Simulation summary

Crystal	Space group	System	Theory	Remark	Result	lab value
1T-TiS2	P-3m1	under +1% of biaxial strain in the (0001) plane	rev-vdW-DF2	-	unit-cell parameter a 3.417 Å; length of lattice vector c 5.612 Å	unstrained TiS2 (P-3m1): a = 3.407, c = 5.696 Å
TiMoC	I4̄m2	-	LDA	doubtful: it includes the strain energy of another functional's geometry	formation energy per atom -0.41 eV/atom	-
2H-SnS2	P-3m1	sheet, 3 layers	TPSS	-	ionization potential (IP) 6.74 eV	SnS2 (P-3m1): ionisation energy 6.44 eV (single crystal, 300 K, slight surface contamination, possible band bending, XPS)
rock-salt ZrN	Fm-3m	-	LDA (VWN)	-	density of states within about 0.2 eV of the Fermi energy 0.330 states/eV per atom; average electron speed at the Fermi level 10.28 10⁵ m/s	-